r²SCAN+D3(BJ) run on Sn3S4Se2 (space group C2/m) finished: directionally averaged hole effective mass (harmonic mean) = 0.480 m_0
r²SCAN+rVV10 run on Ca3HfZr2N6 (space group C2/m) finished: directionally averaged hole effective mass (harmonic mean) = 0.405 m_0
r2SCAN run on KAg2VO4 (space group I-42m) finished: directionally averaged hole effective mass (harmonic mean) = 1.087 m_0
PBEsol run on Al3B2P4As (space group Cm) (remark: doubtful) finished: directionally averaged hole effective mass (harmonic mean) = 0.408 m_0
HSE06 run on Rb2Pt4SeS5 (space group Cm) (remark: doubtful: two programs disagree under PBEsol) finished: directionally averaged hole effective mass (harmonic mean) = 1.546 m_0
LDA run on rhombohedral Bi2Te3 finished: directionally averaged hole effective mass (harmonic mean) = 0.128 m_0 [experiment: hole mass 0.21 m_e (300 K)]
r2SCAN run on CsRb3Na2As2 (space group P3m1) (remark: doubtful) finished: directionally averaged hole effective mass (harmonic mean) = 1.052 m_0
LDA run on BaSr2Te2S (space group C2/c) finished: directionally averaged hole effective mass (harmonic mean) = 0.389 m_0
SCAN+rVV10 run on Ca2AgAu3Si2S8 (space group P2) finished: directionally averaged hole effective mass (harmonic mean) = 0.522 m_0, median energy of optical excitations = 5.859 eV
OFR2 run on ordered In0.5Ga0.5Se (space group Pmma) finished: directionally averaged hole effective mass (harmonic mean) = 0.282 m_0
PBEsol run on Bi2MoO6 (space group C2/m) (remark: doubtful) finished: directionally averaged hole effective mass (harmonic mean) = 2.077 m_0
r²SCAN+D4 run on MgAg2SiTe2S2 (space group C2) (remark: doubtful) finished: directionally averaged hole effective mass (harmonic mean) = 1.099 m_0